Simulation summary

amorphous indium-gallium oxide (2:1 In:Ga), In atom (bonded to 6 O; 2.69 Å from the defect) at two interstitial H from a split H2 (charge 0; as one H on metal and a hydroxyl; the metals nearest to either H are In at 1.7 Å, Ga at 2.5 Å, In at 2.7 Å, In at 2.8 Å and In at 3.0 Å) by r²SCAN (remark: such values missed their lab check, which had only other elements; a learned potential made the glass) -> ¹¹⁵In quadrupolar coupling constant C_Q 159 MHz, quadrupolar asymmetry 0.58
bare rutile SnO2(110), ordered monolayer of the phosphonic acid C2H7O3P (R-PO(OH)2 → RPO3H* + H*, R = ethyl, H* on a surface anion) by optB88-vdW on rev-vdW-DF2 geometries (remark: not checked against measurements; sensitive to the slab's thickness; a small difference, which magnifies errors; at one density or more, not every molecule is bonded to the surface; at one density or more, a proton has passed between the heads, so the equation gives their average form) -> ΔE_rxn per additional molecule for a coverage change from 3.11 to 4.66 nm⁻² (exothermic if negative) -1.4 eV
elemental silicon, complex formed by bismuth on a lattice site and selenium on a lattice site, charge 0, spin 1/2, about C3v symmetry, nucleus: Se with 3 Si at 2.42 to 2.44 Å and 1 Bi at 3.16 Å, part of the defect, 2.42 Å from the atom with the most spin by HSE (remark: probably depends on the cell's size; the isotropic part lacks core polarization; in a test radical the isotropic part was over 25% off the all-electron value) -> ⁷⁷Se A-tensor principal component of least magnitude 849 MHz, selenium-77 hyperfine interaction tensor eigenvalue with the second-largest absolute value 849 MHz, selenium-77 hyperfine interaction tensor eigenvalue with the largest absolute value 916 MHz
β-Ga2O3:As (C2/m) with [As] = 3.2×10²¹ cm⁻³ (8.33% of the Ga sites), periodic neutral impurity centers of C1h symmetry, 6 O in the first coordination shell, pristine r2SCAN lattice vectors, non-SOC calculation by LAK on r2SCAN geometries (remark: not checked against measurements) -> theoretical average in-gap impurity band energy relative to the VBM 1.89 eV, theoretical bottom of the impurity band in the band gap, measured from the valence band maximum 1.34 eV, theoretical energy above the VBM of the top of the impurity band in the bandgap 2.09 eV, fractional occupancy f of the in-gap impurity band 100 %, proportion of the impurity-induced gap states residing on arsenic 30 %, contribution from the neighbours of As to the impurity band in the band gap 58 %
transition state for gas-phase oxidative addition of SiH4 to Mo(CH2CHCHCH2)2 to give MoH(CH2CHCHCH2)2(SiH3), triplet pathway by ωB97X-D3(BJ) -> Si-H distance (breaking bond) 1.60 Å, Si-H Mayer bond order (breaking bond) 0.59, distance between the Mo and Si atoms of the bond being made 2.73 Å, Mayer bond order of the forming Mo-Si bond 0.42, distance between the Mo and H atoms of the bond being made 1.84 Å, Mayer bond order of the forming Mo-H bond 0.35
an extra Ti atom in porous organosilicate glass (SiCOH) with two methyl groups to three Si, charge 0, mean over cells' lowest sites by r²SCAN (remark: not checked against measurements; the glass is a bond-switching model) -> incorporation energy with respect to bulk Ti 2.00 eV, solution energy relative to an isolated Ti atom -2.65 eV
zirconium(III) nitride in Fm-3m, cubic, biaxial tension, εxx = εyy, σzz = 0, z ⊥ (100) by r²SCAN -> average in-plane true stress at 0.8% biaxial strain 4.61 GPa, average in-plane true stress at 2% biaxial strain 10.7 GPa, average in-plane true stress at 4% biaxial strain 19.1 GPa, average in-plane true stress at 6% biaxial strain 25.4 GPa, average in-plane true stress at 8% biaxial strain 29.7 GPa
one P atom on free-standing pristine monolayer 1H-MoS2 by transition-state theory on RPBE-D3(0) on r2SCAN+rVV10 geometries (remark: not checked against measurements; the atom probably desorbs more easily than it passes; rough, by a factor of ten or more; no tunnelling) -> log10 of the rate constant in s⁻¹ for crossing the barrier through the sheet from the landing site at 25 °C -43.9, log10 of the rate constant in s⁻¹ for crossing the barrier through the sheet from the landing site at 400 °C -13.0
rearranged form of fluorinated wurtzite ZnO(10-10), with F, recoil ejection of O from the surface, O sitting 1.75 Å below the top atom, 4-fold coordinated to substrate Zn, kicked straight out along the normal, lateral cell area 1.34 nm², 0 K by r2SCAN molecular dynamics (remark: not checked against measurements; from the kinematics of one elastic head-on hit from behind, so not a sputtering threshold) -> minimum incident He ion energy to reach the recoil threshold 12.0 eV, minimum incident Ne ion energy to reach the recoil threshold 7.81 eV, minimum incident Ar ion energy to reach the recoil threshold 9.44 eV, minimum incident Kr ion energy to reach the recoil threshold 14.3 eV, minimum incident Xe ion energy to reach the recoil threshold 19.9 eV, electron energy Ee required to produce the threshold recoil in a head-on elastic collision 53.4 keV
vitreous GeSe, reaction Ge-Se + HF → Ge-F + H-Se of one molecule with one Ge-Se bond, a single 2.4 Å bond, picked for its low product energy, between the attacked Ge (bound to 4 Se) and the leaving Se (bound to 2 Ge, bond angle 94°) by transition-state theory on r2SCAN+rVV10 (remark: not checked against measurements; a learned potential made the glass; other bonds change too; no tunnelling or back reaction) -> pre-exponential factor including the ZPE term at 900 °C (log10 of the value in s⁻¹) 12.7
amorphous oxide with a metal composition of In:Ga:Zn = 1:2:1, O atom (bonded to 2 In, 1 Ga and 1 Zn; 3.87 Å from the defect) at interstitial H (charge -1; as H on metal; nearest metals Ga at 1.6 Å, Zn at 2.1 Å, In at 2.8 Å, Zn at 3.0 Å and Zn at 3.2 Å) by r²SCAN (remark: such values missed their lab check; a learned potential made the glass; usually not the lowest form at this charge) -> oxygen-17 quadrupolar coupling C_Q 0.82 MHz, quadrupolar asymmetry 0.83
intermetallic Ni2Al3 in P-3m1, trigonal, calcium-for-nickel substitution by PBEsol on r2SCAN geometries (remark: not checked against measurements) -> solution energy of Ca relative to bulk Ca and bulk Ni 4.57 eV
HfO2/SiO2 on strained Si0.75Ge0.25(001) with the in-plane lattice constant of Si, interstitial H (charge -1; 2.0 Å into the amorphous SiO2 from the Si0.75Ge0.25/SiO2 interface at the channel's lower face; nearest its centre are H at 0.0 Å, Si at 1.5 Å and O at 2.5 Å) in a stack by PBEsol on HSE06 geometries (remark: atoms' shifts narrowly missed their lab check; one small model of the interface; the alloy is an ordered stand-in; atoms move off their sites) -> initial-state shift in the 1s binding energy of one oxygen atom caused by the defect centered 3.0 Å away -0.13 eV, initial-state ΔBE(Si 2p) due to the defect (single atom, lower ΔBE of 2 site types 3.3 Å from defect center) -0.48 eV, defect-induced initial-state Si 2p binding-energy shift for one atom 3.3 Å from the defect center (higher-valued of 2 site types at that distance) -0.32 eV, initial-state ΔBE(O 1s) due to the defect (single atom, lower ΔBE of 2 site types 3.4 Å from defect center) -0.18 eV, defect-induced initial-state O 1s binding-energy shift for one atom 3.4 Å from the defect center (higher-valued of 2 site types at that distance) -0.11 eV, initial-state shift in the 2p binding energy of one silicon atom caused by the defect centered 3.6 Å away -1.16 eV
gaseous Rh(OAc)2, name: bis(acetato)rhodium by G0W0@ωB97X-D3(BJ)//ωB97X-D3(BJ) (remark: not checked against measurements) -> BE of occupied level 19 (levels counted from the highest, degeneracies grouped) 30.2 eV, BE of occupied level 20 (levels counted from the highest, degeneracies grouped) 33.5 eV
elementary step *N2H4 → 2 *NH2 on Mo(110) in the presence of 12.5 preadsorbed CO species per nm², slab cell with a surface area of 1.12 nm² by optB88-vdW//rev-vdW-DF2 (remark: the same calculation in rev-vdW-DF2 missed its lab check on clean surfaces' barriers; any barrier to entering the layer is left out) -> apparent activation energy relative to the gas-phase reactant -0.28 eV
gaseous RuO3F2, name: difluorotrioxoruthenium by binary-encounter-Bethe (BEB) theory on Hartree-Fock orbitals with an ωB97M-V threshold (remark: not checked against measurements; its ionization threshold is unsure; spin-contaminated) -> Maxwellian EII rate coefficient at kT_e = 2 eV 1.8e-17 m³/s